DFT results

[PBEsol] Y2TaNbO8 (Cm), Mo substituting for Ta, 1 in 4: net spin moment of the cell = 1 μB, largest spin moment on one atom = 0.452 μB
[PBEsol+D3(BJ)-ATM] MgTe (F-43m), Sn substituting for Te, 1 in 27: net spin moment of the cell = 2 μB, largest spin moment on one atom = 0.552 μB
[r²SCAN] GaAl4P2As3 (I-4m2, tetragonal), neutral vacant As site (site 2 of 2), 50 atoms/cell: net spin moment of the cell = 1 μB, largest spin moment on one atom = 0.069 μB
[r²SCAN] MnNi3Zn2 (P-3m1, trigonal), substitutional Al on the Ni site (next to 1 Mn and 7 Zn), 1/18 substitution (remark: doubtful): net spin moment of the cell = 30.17 μB
[PBEsol] FrSrF3 (Pm-3m, cubic), neutral vacant Fr site, 35 atoms/cell: net spin moment of the cell = 1 μB, largest spin moment on one atom = 0.054 μB
[vdW-DF-cx] CrIr2Rh (I-4m2, tetragonal), neutral vacant Ir site (site 1 of 2), 32 atoms/cell (remark: doubtful): net spin moment of the cell = 9.83 μB
[r²SCAN] RaMn2O3 (C2/m, monoclinic), substitutional Al on the Mn site, 1/12 substitution (remark: doubtful: the moment doesn't fit the electron count, so bands are partly filled on this k-mesh): net spin moment of the cell = 4.963 μB, largest spin moment on one atom = 4.241 μB
[HLE16] zinc-blende BeS, substitutional Pd on the Be site, 1/27 substitution: net spin moment of the cell = 1.997 μB, largest spin moment on one atom = 0.793 μB